First-principles data

Na₅InCl₆ (#12) by r2SCAN+rVV10 -> energy offset between the first and second valence bands 2.11 eV
Cs₂NbBr₆ (#225) by r2SCAN+rVV10 -> mean Cs Bader volume 36.6 Å^3, mean Nb Bader volume 13.2 Å^3, mean Br Bader volume 36.4 Å^3
Na₃Tl₃FeO₈ (#12) by r2SCAN shifted to the HSE06 gap -> RI at 589 nm (53° from the c axis) 2.05, n (λ = 589 nm, E at 19° to a) 2.32, nb(589 nm) 2.48
Pd₃Ge (#71) by r2SCAN -> atomic volume 15.0 A^3/atom
PtZnAl₂ (#63) by r2SCAN -> bulk modulus B0 105 GPa
TaCo₄Pd (#216) by r2SCAN + SOC -> m_orb(Ta) for M ∥ a -0.024 μB, m_orb(Co) for M ∥ a 0.088 μB, m_orb(Pd) for M ∥ a -0.005 μB
MoCrGa (#107) by r2SCAN -> ρ × λ (worst axis) 52.2 ×10⁻¹⁶ Ω m²
Na₂CoCl₂F₂ (#12) by r2SCAN+U -> atomic volume 17.2 A^3/atom